First-principles data

compound, space group, case, functional, remark, CBM effective mass [m₀]
RbTlZn₂Sb₂ (rubidium thallium zinc antimonide), "P-3m1, no. 164", -, r2SCAN, -, 0.25
ordered Mg₀.₂₅Hg₀.₂₅Zn₀.₅Se, "I-4, no. 82", -, LDA, -, 0.07
SrCs₂Ge₂Se₄, "C2/m, no. 12", -, revTPSS, -, 0.33
ordered Sn₀.₇₅Ge₀.₂₅S₀.₂₅Se₁.₇₅, "Cm, no. 8", "isolated sheet, 2 monolayers", rVV10, doubtful: the gap is so narrow that the bands may be inverted, 0.30
ordered In₀.₅Ga₀.₅Se₀.₇₅Te₀.₂₅, "Pm, no. 6", -, r²SCAN+D3(BJ)-ATM, -, 0.13
YS₂ (yttrium sulfide), "C2/m, no. 12", -, PBEsol, -, 0.40
KLiTlSb (potassium lithium thallium antimonide), "R3m, no. 160", -, r2SCAN, -, 0.29
V₂Ag₃LiK₂O₈, "P-4, no. 81", -, TASK, -, 1.27
ordered Cs₀.₅Rb₁.₅LiSb, "Pm, no. 6", -, vdW-DF-C09, -, 0.15
Ca₂Mn₃ReO₁₆ (calcium manganese rhenium oxide), "Cm, no. 8", -, GAM, -, 2.33
PbGe₂Br₆, "C2/m, no. 12", "isolated sheet, 2 monolayers", r²SCAN+rVV10, -, 0.31
Sn₂PtS₆ (tin platinum sulfide), "C2/m, no. 12", "isolated sheet, 2 monolayers", rev-vdW-DF2, doubtful, 0.44
KLi2As, R-3m, -, TASK, -, 0.36
GaAlAsSb, R3m, -, HSE03, -, 0.07
HgAg₂GeS₂Se₂, "Fmm2, no. 42", -, r2SCAN, doubtful: the gap is so narrow that the bands may be inverted, 0.05
ordered Sc₀.₄In₀.₂Al₀.₄N, "Imm2, no. 44", -, r2SCAN, -, 0.46